DFT results

According to DFT (PBEsol), Al4PSb3 (Pmm2) (+1% biaxial strain in the (001) plane) has a lowest optical phonon at the zone centre (negative if imaginary) of 57.95 cm⁻¹.
According to DFT (PBEsol), SrHCl (P63/mmc) has a lowest optical phonon at the zone centre (negative if imaginary) of 82.84 cm⁻¹.
According to PET-OMat-S+D3(BJ) (machine-learned potential), a two-dimensional crystal of ordered GaTe0.5Se0.5 (+1.5% uniaxial strain along a shortest lattice vector) has a lowest optical phonon at the zone centre (negative if imaginary) of 45.43 cm⁻¹.
According to WC, Sr2TiPbO6 (Fm-3m) has a lowest optical phonon at the zone centre (negative if imaginary) of -181.4 cm⁻¹.